Computed values

| Formula | Symmetry | System | Theory | Result |
|---|---|---|---|---|
| SiB₃N₄ | R3̄m | - | r2SCAN meta-GGA | V/N 10.1 A^3/atom |
| RbRu2O6 | Fd-3m | neutral O vacancy, O-rich | r2SCAN meta-GGA | formation energy E_f 0.24 eV |
| Ni₁₂TaGe₃ | P4/mmm | - | r2SCAN meta-GGA | V/N 11.3 A^3/atom |
| ordered Mg₀.₅Cd₀.₅S | P4̄m2 | - | HSE06 hybrid DFT | ΔEf -1.17 eV atom⁻¹ |